{"compound": "Pb2ZrTiO6", "space_group": "R3m", "system": "Er on Pb's site, on the 3a site with 9 O neighbours at a mean 2.77 Å", "method": "r2SCAN", "N_unpaired (excluding 4f, q = +1)": 0.0, "N_unpaired (excluding 4f, q = 0)": 1}